Task: estimate the RPBE ΔSCF on r²SCAN+rVV10 geometries result for a surface Ni atom (bonded to 5 Si, and to W of the adsorbate; 0.1 Å below the adsorbate-free surface's top heavy atom) beside reacted WCl6 (split into Cl4W (on Ni and Si) and 2 × Cl (on Si)) on clean (010) face of orthorhombic NiSi (Pnma, shortest axis b) (at a coverage of 0.89/nm²) (remark: its lab check passed, but had no case like this; the thin slab distorts; the surface is metastable, as it has a lower form; other products may be lower).
Answer: core-level Ni 2p3/2 binding-energy shift (relative to the substrate's own line) -0.49 eV